According to PBE+rVV10L, the Hf₂ZrCN₂(001) surface [I4/mmm, no. 139] (20.8 Å thick layer) has an E_vac − EF of 2.59 eV.
At the PW91 level, the Ta₂CN(100) surface [Imm2, no. 44] (6.0 Å thick layer) shows an E_vac − EF of 3.93 eV.
According to revPBE, the (11-20) surface of CuGaOS [P3m1] (5.2 Å film) (remark: doubtful) has an E_vac − EF of 4.86 eV.
At the DFT-PBEsol level, a (11-20)-oriented film of intermetallic AlCu (thickness ≈ 8 Å, Sn substituted for the outermost Al) shows an E_vac − EF of 4.50 eV.
At the PBE+D3(BJ) level, a sheet of Mo3ReS5Te3 [Cm] (1 layer) (remark: doubtful) shows an E_vac − EF of 4.74 eV.
At the DFT-r2SCAN level, a nanosheet of Sn₂GeTe₄Se₂ shows an E_vac − EF of 5.41 eV.
At the DFT-PBE level, a (001)-oriented film of intermetallic ScAg₂ (thickness ≈ 14 Å, Au substituted for the outermost Ag) shows an E_vac − EF of 4.83 eV.
At the DFT-PBE level, the (110) surface of TiWGe2Si2 [F222] (8.2 Å film) shows an E_vac − EF of 4.24 eV.